Computed values

- zircon-type HfSiO4, manganese substitutional on hafnium (Mn_Hf), charge 0, spin 3/2, about C2v symmetry, nucleus: O with 1 Si at 1.60 Å and 1 Hf at 2.00 Å, 2.81 Å from the atom with the most spin, mean of 2 alike: hybrid DFT (HSE06) net p spin on the atom (in its PAW sphere) 0.010 electrons
- 4H-SiC, silicon–chlorine complex (Si_C–Cl_C), 4H polytype, charge +2, spin 1/2, on the hexagonal site of C and the quasi-cubic site of C, about Cs symmetry, nucleus: Si with 3 C at 1.84 Å, 1 Cl at 2.54 Å and 3 Si at 2.62 to 2.64 Å, with the most spin: hybrid DFT (HSE06) (remark: the isotropic part lacks core polarization) isotropic ²⁹Si hyperfine coupling a -145 MHz, axial ²⁹Si hyperfine coupling b (A∥ = a + 2b) -48.6 MHz
- clean Si(111)-(2×2) adatom–rest-atom surface, etch step SOCl2(g) → Cl (on 1 Si) + SOCl (on 1 Si) (SOCl2 breaking its S-Cl bond), 1.54 nm² surface cell: r²SCAN+rVV10 zero-point correction to the adsorption energy before reaction 0.01 eV, zero-point correction to the reaction energy (from the separated reactants to the product) 0.02 eV
- formation of HCl and Ge(OH)(SiH3)3 from HOCl and GeH(SiH3)3 in aqueous solution, undissociated species, c = 1 mol/L, pure H2O as implicit solvent only: r²SCAN-D4/SMD//B3LYP-D4 (remark: checked against only a few measurements) Gibbs energy of reaction at 25 °C -255.4 kJ/mol
- indium adatom on free-standing single-layer 1T-ZrSe2: rev-vdW-DF2 most stable charge with Fermi level in mid gap 1 e
- Mo(PF3)6(ads) → Mo(PF3)5(ads) + PF3(ads) on I-covered Mo(110), initial I coverage 3.4 atoms nm⁻², surface cell area 1.75 nm²: r²SCAN+rVV10//rev-vdW-DF2 (remark: this method puts whole depositions too far uphill; a ligand is bound by another atom than usual; an adsorbed state may be short-lived) reaction energy (each species adsorbed separately) -2.40 eV
- a 2-atom Re cluster on bare β-Mo2N(001): DFT (PBEsol) (remark: the same calculation in r2SCAN+rVV10 missed its lab check; reactions weren't searched for, so a lower one may exist) energy of a form that breaks surface bonds, relative to the lowest intact form -1.47 eV
- SiH2Cl2 adsorbed on Si-terminated NiSi2(111) precovered with 7.8 CO per nm², 1.15 nm² cell: RPBE//rev-vdW-DF2 (remark: the same calculation in rev-vdW-DF2 missed its lab check on clean surfaces; the surface itself rearranges; the layer rearranges into a lower form than its reference; an adsorbed state may be short-lived; the layer has a lower arrangement that the search missed; the layer is metastable) adsorption energy (negative if bound) 0.25 eV, change in adsorption energy from the clean surface (positive if weaker) 0.06 eV
- O vacancy with added 2 H near the interface of SiO2 on the polar faces of 4H-SiC, 2.6 Å into the amorphous SiO2 from interface 1, the Si face (0001) of 4H-SiC against SiO2: DFT (r2SCAN) (remark: one site in one model; the carrier is trapped on other atoms nearby; includes a wider rearrangement of the stack; its rebonding leaves an atom further out short of a bond; not checked against measurements) binding energy (positive if bound) relative to 2 free H atoms (charge +1 before and after) 5.91 eV
- amorphous form of Ga2O3, Ga atom (bonded to 4 O at 1.81 to 1.90 Å), pristine structure from quench run 6: r²SCAN with semicore states (remark: such values missed their lab check; a learned potential made the glass) quadrupole coupling C_Q of ⁷¹Ga -23.8 MHz
- amorphous In-Zn oxide (In:Zn = 2:1), O atom (bonded to 3 In and 1 Zn; 3.90 Å from the defect) at an O vacancy holding one H (charge +1; as H on metal; the missing O was bonded to 4 In; nearest metals In at 2.1 Å, In at 2.2 Å, In at 2.4 Å, In at 2.8 Å and Zn at 3.7 Å): HSE06 on r²SCAN geometries (remark: such values missed their lab check; a learned potential made the glass; the structure isn't a minimum in HSE06; the sign means little, as η is near 1) quadrupole coupling C_Q of ¹⁷O -3.43 MHz
- GaN, lithium–manganese complex (Li_i–Mn_Ga), charge +1, spin 2, about C1 symmetry, nucleus: Ga with 4 N at 1.88 to 2.00 Å and 1 Li at 2.33 Å, 3.39 Å from the atom with the most spin: r²SCAN on HSE06 geometries quadrupole coupling eQVzz/h of ⁶⁹Ga -24.6 MHz, net spin on the atom (in its Voronoi cell) 0.015 electrons
- α-Al2O3 (R-3c), hydrogen–hafnium complex (H_i–Hf_Al), charge -1, spin 1/2, about C1 symmetry, nucleus: H with 1 Al at 1.69 Å and 1 Hf at 1.76 Å, part of the defect, 1.76 Å from the atom with the most spin: PBEsol on HSE06 geometries isotropic ¹H hyperfine coupling a -14.6 MHz, axial ¹H hyperfine coupling b (A∥ = a + 2b) 5.27 MHz, net spin on the atom (in its Voronoi cell) 0.058 electrons
- atomic I adsorbed on Ni-terminated δ-Ni2Si(100) (axes b < a < c) precovered with 2.9 PF3 per nm², surface cell area 1.05 nm²: optB88-vdW//rev-vdW-DF2 (remark: the same calculation in rev-vdW-DF2 missed its lab check on clean surfaces) adsorption energy (negative if bound) -2.90 eV, change in adsorption energy from the clean surface (positive if weaker) 0.17 eV
- aqueous reaction of water with the Y2O3 model cluster Y(OH)2(H2O)-OY(OH)2(H2O) that breaks the Y–O bond, hydrolytic cleavage in neat water with 3 additional explicit waters: ωB97M-V/C-PCM//B3LYP-D4 (remark: this method missed its lab check; the change with temperature is unreliable; the metal has fewer neighbors than in many solids, so may react far more easily than its film; the metal may hold too few waters; ωB97M-V's barriers on metals are below measured ones; forms with a further bridge, which can be much lower, were left out) log10 of the Eyring rate per bond in s⁻¹ (80 °C, in pure water) 5.2, log10 of the Eyring rate per bond in s⁻¹ (160 °C, in pure water) 6.3
- reactant complex of the gas-phase protolysis WHCp2F + HF → WCp2F2 + H2, spin singlet: ωB97X-D3(BJ) H-H distance (bond that the reaction forms) 3.80 Å, H-H Mayer bond order (bond that the reaction forms) 0.00